At the PET-OMat-S (machine-learned potential) level, orthorhombic In2AlGa2As4Bi in C2221, No. 20 shows a mean atomic volume of 28 Å3/atom. According to EAM (force field), triclinic Co4Cu3PtNi6 in P1, No. 1 has a Hill-averaged shear modulus GH of 71.98 GPa, a modulus of elasticity (Hill average) of 190.1 GPa, a highest phonon frequency at q = 0 for the cell used in the calculation of 307.9 cm⁻¹, an energy of mixing ΔE_mix (reference states: Co2Pt2Ni3 and Co2Cu2Ni3, both in space group C2/m) of -8.353 meV atom⁻¹, a ν_VRH of 0.321 and an aggregate compressional wave velocity VP of 5.156 km s⁻¹. According to PBEsol, a neutral nitrogen-site vacancy (site 1 of 7) in monoclinic Ga3Al5N7As in Cm, No. 8 (supercell size: 32 atoms) has an electronic density of states near the Fermi level (within about 0.4 eV) of 0.108 states/eV per atom. According to LDA, orthorhombic La2AlSi in Pmc21, No. 26 (remark: doubtful: it includes the strain energy of another functional's geometry) has an enthalpy of formation of -0.6 eV per atom. At the HSE06 level, triclinic K9Ba9Sb8Te in P1, No. 1 (pair in the middle configuration) (remark: doubtful: it includes the strain energy of another functional's geometry) shows an E(pair) − E(isolated defects) of 0.084 eV. According to HSE06, neutral krypton in an interstitial position in cubic Ca6InO8 in Fm-3m, No. 225 (30-atom cell, μi = μi(pure element)) (remark: doubtful: it includes the strain energy of another functional's geometry) has an E_f of 1.9 eV. At the HSE06 level, hexagonal KMnCO3F in P-6c2, No. 188 (remark: not the ground state) shows a theoretical largest gap near EF of 4.468 eV, a theoretical energy of the lowest unoccupied state relative to the highest occupied state of 4.468 eV and a maximum site-projected spin moment of 4.417 Bohr magnetons. At the HSE06 level, tetragonal Mg2Zn3S5(100) in I-4m2, No. 119 (t_film = 5.8 Å) shows a VBM depth below vacuum of 6.5 eV.